Within r²SCAN+rVV10, NaGaSn (space group F4̄3m, cubic) is found to have a calculated band gap E_g of 0.00 eV.

NbSbSe₄ (space group P3, trigonal) was studied in r²SCAN+rVV10, where its volume per atom equals 25.8 Å3/atom.